First-principles data

compound; symmetry; system; functional; remark; result
NiAl; Pm-3m; stretched along [111] with all other stress components relaxed to a constant 2 GPa hydrostatic tension, stress and strain in excess of their hydrostatic values; DFT (r2SCAN); "not checked against measurements; in r2SCAN an instability sets in before the peak"; "theoretical tensile strength, taken at the first true-stress peak 24.5 GPa; ε_eng at peak tensile stress 25 %"
the reaction RuH2(PF3)4* → RuH2(PF3)3* + PF3* on Al-terminated RuAl(100); -; -; harmonic transition-state theory on RPBE//rev-vdW-DF2; "an adsorbate has partly split; only an estimate, as no saddle converged"; log10 of the backward rate constant in site⁻¹ s⁻¹ at 300 °C and unit coverages -7.6
the reaction NCCN* → 2 CN* on Mo(110); -; -; rev-vdW-DF2; not checked against measurements; reaction energy with each species adsorbed separately -1.04 eV
gaseous RuH(Si(OSiH3)3)(chd)(CO)2; -; chd: 1,3-cyclohexadiene; ωB97X-D3(BJ); -; dipole moment 2.81 D
W; Im-3m; substitutional S (W site) at the 1/2⟨111⟩ dislocation of edge character, slip vector 1/2⟨111⟩ on (110), line sense along ⟨112⟩, one defect per 7.7 Å of dislocation length; DFT (PBEsol); the same calculation in r2SCAN missed its lab check; binding energy to the dislocation (positive = attractive) 2.16 eV
CaSi₂; R-3m; stoichiometric composition; PBEsol + transition-state theory with r2SCAN vibrations; "the same calculation in r2SCAN missed its lab check on diffusion in compounds; a lower path may exist"; "Arrhenius activation energy of the basal-plane mass-transport diffusion coefficient of complete formula units (not a tracer coefficient) at 300 °C 2.18 eV; log10 of the mass-transport (not tracer) diffusion coefficient of whole formula units in cm²/s at 100 °C in the basal plane -29.8; log10 of the mass-transport (not tracer) diffusion coefficient of whole formula units in cm²/s at 300 °C in the basal plane -19.5; log10 of the mass-transport (not tracer) diffusion coefficient of whole formula units in cm²/s at 400 °C in the basal plane -16.6"
pair of neutral Li and Cd atoms in vacuum; -; lowest electronic state found, classical scattering, repulsive part of the potential, vs. center-of-mass energy; scalar-relativistic Hartree-Fock; not checked against measurements; "momentum-transport cross section for collisions at 100 eV 2.15 Å²; momentum-transport cross section for collisions at 300 eV 1.10 Å²; momentum-transport cross section for collisions at 1000 eV 0.464 Å²; momentum-transport cross section for collisions at 3000 eV 0.186 Å²"
wurtzite GaN with Zn on 33.3% of the cation sites and Nb on 16.7% of the cation sites; -; stress-free, one quasi-random Ga24Zn16Nb8N48 cell, single domain; DFT (LDA); the same calculation in r2SCAN+rVV10 missed its lab check; "piezoelectric coefficient d33 10.3 pm/V; piezoelectric coefficient d31 -3.9 pm/V; piezoelectric coefficient d15 -2.8 pm/V; d33,f piezo coefficient of a clamped thin film (c-axis direction) 6.86 pm/V"
SiClOC(CH₃)(CHC(CH₃)(O)) adsorbed on the silicon-terminated (011) surface of PtSi (indexed with b < a < c); -; -; rev-vdW-DF2; -; "net Bader charge of the adsorbate -1.00 e; adsorbate-induced work function change, one adsorbate per 1.58 nm² -0.20 eV; highest unscaled harmonic adsorbate frequency ω_max 3065 cm⁻¹"
ion-pair dissociation of gaseous Nb(SH) into Nb⁺ and SH⁻ by electron impact; -; -; PBE0-D3(BJ)//ωB97X-D3(BJ); "not checked against measurements; an atom's spin-orbit lowering may be too small"; minimum energy thermochemically required for the reaction at 0 K 8.23 eV
InGaZnO₄ in a low-density amorphous state at 4.75 g/cm³; -; O atom (bonded to 1 Ga and 2 Zn at 1.77 to 1.90 Å), no defects, quench #3; HSE06 on r2SCAN geometries; "such values missed their lab check; a learned potential made the glass"; electric quadrupole coupling constant C_Q of the O-17 nucleus 4.93 MHz
bare Au(111); -; ordered monolayer of the thiol C4H10S (R-SH → RS* + ½ H2, R = butyl), 4.58 molecules per nm², 1 per cell; rev-vdW-DF2; "not checked against measurements; without the herringbone reconstruction"; φ (uncoated substrate) 5.44 eV
Br⁻ + CrBr₃⁺ ion-pair channel of gas-phase CrBr₄ under electron impact; -; -; PBE0-D3(BJ)//ωB97X-D3(BJ); "not checked against measurements; the double hybrid and the other functionals disagree; a ground state's spin is unsure"; minimum energy thermochemically required for the reaction at 0 K 8.34 eV
diamond cubic Si; Fd-3m; Ga on Si's site next to In on Si's site, charge -1, spin 1/2, about C3v symmetry, nucleus: Si with 4 Si at 2.34 to 2.36 Å, 6.19 Å from the atom with the most spin, mean of 3 alike; r2SCAN on HSE06 geometries; -; spin-up minus spin-down electron count in the atom's Voronoi cell 0.025 electrons
α-quartz SiO₂; -; chromium on the silicon site (CrSi), charge -2, spin 2, about C2 symmetry, nucleus: Si with 4 O at 1.55 to 1.65 Å, 3.12 Å from the atom with the most spin, mean of 2 alike; hybrid DFT (HSE06); -; "spin-up minus spin-down electron count in the atom's Voronoi cell 0.006 electrons; site-projected net spin of s character (PAW sphere) 0.002 electrons; p-orbital spin population in the atom's PAW sphere 0.002 electrons; d-orbital spin population in the atom's PAW sphere 0.002 electrons"
hydroxylated α-Al₂O₃(0001) surface with 15.3 bridging OH groups per nm²; -; "band of the Mo-O stretch of O bonded to Al and Mo (mixed with the bend of OH bonded to two Al; one mode per cell) at the reacting site after the step O-H* + MoCl5 → O-MoCl4* + HCl, cell area 1.4 nm²"; r2SCAN+rVV10; the product may have lower forms; "average length of the stretching bonds 1.709 angstrom; interatomic force constant along the bond axis, from the Cartesian Hessian 42.2 eV/Å²; share of the assigned vibration in the band 48 %"